Calculations on Ga2Ni2YCa (P4mm, tetragonal) with PBEsol yield a K_0 of 68 GPa.
With HSE06, we obtain for Al2BeSiP4 (I-4, tetragonal) a calculated band gap of 1.97 eV.
Calculations on Ir5Cd2GaB2 (P4/mbm) with r2SCAN yield a net magnetization of 0.00 μB per atom.
Calculations on the (201) surface of Zr2HfSi (P42/n, tetragonal) with r2SCAN yield a WF of 3.50 eV.
With r2SCAN+rVV10, we obtain for Ge4Te3Se (R3m) a net magnetization of 0.00 μB per atom.
Calculations on ordered Ge0.1Si0.9 (R-3m, rhombohedral) with HSE06+D3 yield a calculated smallest valence-to-conduction band separation at the same k-point of 1.87 eV, a calculated SOC-corrected band gap of 0.69 eV, a theoretical density of 2.73 g/cm3 and an E_compound − E_competing phases of 6 meV per atom.
With r2SCAN, we obtain for NiTb4Li (F-43m, cubic) a K_0 of 44 GPa.
With G0W0 from r2SCAN, with the vacuum from r2SCAN, we obtain for the (221) surface of Rb4BaSrTh2O8 (C2/m) an E_vac − E_VBM (G0W0, lowest-energy surface) of 4.65 eV and an electron affinity from one-shot GW of -0.38 eV.
Calculations on NiRe7Si8 (R3, rhombohedral) with r2SCAN yield a mean energy for a set of vacant lattice sites of 1.12 eV.
Calculations on LiZnGaSi3S3 (C2/m) with HSE06 yield a calculated smallest valence-to-conduction band separation at the same k-point of 1.36 eV.
With r2SCAN, we obtain for TaS2I2 (C2/m, monoclinic) a shear modulus of 9 GPa and a Young's modulus of 23 GPa.
Calculations on the (010) surface of NbK5O5 (C2/c, monoclinic) with the study of a molecule's splitting in DFT (r2SCAN, on a path from the gas that only a learned potential relaxed) (remark: on (010)) yield an energy barrier for dissociating gaseous H2 on the surface (r²SCAN) of 0 eV.
With r2SCAN+rVV10, we obtain for Al4Sb2Te3 (Imm2, orthorhombic) a ΔE_f of -0.39 eV per atom.
With r2SCAN, we obtain for TiZnCuKSe3S (P1, triclinic) a net magnetization of 0.00 μB per atom.
Calculations on Ni5Sc6 (Immm, orthorhombic) with r2SCAN yield a ΔE_f of -0.40 eV per atom.
With r2SCAN+rVV10, we obtain for Y2HfS5 (Pnma) a K_0 of 95 GPa.
Calculations on the (130) surface of Ti5CuAl4 (P4/m) with r2SCAN yield a WF of 3.94 eV.
Calculations on the (101) surface of Nb3N (Pnma, orthorhombic) with r2SCAN yield a γ_surf of 2.51 J/m².
With r2SCAN, we obtain for Sn3PbO8 (Immm, orthorhombic) a calculated band gap of 0.84 eV.
Calculations on scandium sesquitelluride (R-3, rhombohedral) with r2SCAN yield a ΔE_f of -1.44 eV per atom.
With r2SCAN, we obtain for CdLi2SiS4 (C2, monoclinic) a theoretical density of 2.79 g/cm3, an E_compound − E_competing phases of 41 meV per atom and an E_coh per atom of 3.68 eV per atom. When CdLi2SiS4 (orthorhombic, Pmn21) is measured, the density is 2.88 g/cm³ (X-ray density).
With HSE06, we obtain for beryllium telluride (P42/mnm, tetragonal) an atomic volume of 23.4 Å³ per atom.
Calculations on Mo6SnSe8 (R-3, rhombohedral) with r2SCAN yield a K_0 of 64 GPa.
With PBE0, we obtain for Cs3VMo2S6O24 (P-3, trigonal) an atomic volume of 16.1 Å³ per atom.